DFT results

## Br6 Fr2 V1 (I4/mmm, tetragonal)
HSE06 results
calculated least direct gap: 1.70 eV
calculated band gap with spin-orbit coupling: 1.60 eV